Calculations on Nd2Ir2O7 in Fd-3m (species: H2) with r2SCAN meta-GGA yield an energy liberated on incorporation of H$_{2}$ of 2.10 eV per molecule and a first-step gravimetric H$_{2}$ capacity of 0.77 %. With r2SCAN meta-GGA, we obtain for Ca3 Pd2 Rh1 Sr3 in P$\bar{6}$2m (species: H2 O2) an energy liberated on incorporation of H$_{2}$ of 1.90 eV per molecule, a first-step gravimetric H$_{2}$ capacity of 0.14 %, an energy liberated on incorporation of O$_{2}$ of 12.42 eV per molecule and a first-step gravimetric O$_{2}$ capacity of 1.1 %. With r2SCAN meta-GGA, we obtain for Hf1 Ni2 Zr2 in C2/m (species: H2 N2) an energy liberated on incorporation of H$_{2}$ of 1.94 eV per molecule, a first-step gravimetric H$_{2}$ capacity of 0.21 %, an energy liberated on incorporation of N$_{2}$ of 8.66 eV per molecule and a first-step gravimetric N$_{2}$ capacity of 1.5 %. Calculations on Li5 O30 V12 in C2/m (species: H2 H2O O2) with r2SCAN meta-GGA yield an energy liberated on incorporation of H$_{2}$ of 1.56 eV per molecule, a first-step gravimetric H$_{2}$ capacity of 0.21 %, an energy liberated on incorporation of H$_{2}$O of 0.64 eV per molecule, a first-step gravimetric H$_{2}$O capacity of 0.00 %, an energy liberated on incorporation of O$_{2}$ of 2.43 eV per molecule and a first-step gravimetric O$_{2}$ capacity of 3.3 %.